W (space group Im-3m), ordered Hf-for-W substitution (1 per 16 W sites), W15Hf (Pm-3m), neutral cell, [100] uniaxial tension with lateral and shear stresses relaxed by r2SCAN (remark: not checked against measurements; earlier instabilities weren't tested) → theoretical tensile strength, taken at the first true-stress peak 31.5 GPa, engineering strain corresponding to the ideal tensile strength 15 %, relative change in ideal tensile strength (ITS) compared with the undoped material -2.6 %
substitutional Mn at the Σ5(310)[001] symmetric tilt grain boundary in fcc Cu, coverage of 1 Mn per 0.20 nm² of grain boundary, strained in tension perpendicular to the boundary at 0 K without Poisson contraction, 40-site bicrystal supercell with a smallest lateral dimension of 3.6 Å and boundaries separated by 12 Å by RPBE (remark: not checked against measurements; usually a few % past an instability) → highest normal stress reached in ideal tensile deformation 15.1 GPa